Computed values

* hydroxylated α-cristobalite SiO$_{2}$(101) (single silanols, 4.9 OH/nm²), band of the umbrella of CH3 bonded to O (3 modes per cell) at the reacting site before the step O-Hf(OMe)3* → O-HfH(OMe)2* + H2C=O (earlier: Hf(OMe)4 monomer binds at O-H and loses OMe as MeOH), 1.6 nm² cell: r2SCAN+rVV10 (remark: such values missed their lab check in r2SCAN+rVV10) lowest harmonic frequency in the band 1466 cm^-1, ω$_{harm}$ (highest mode of the band) 1473 cm^-1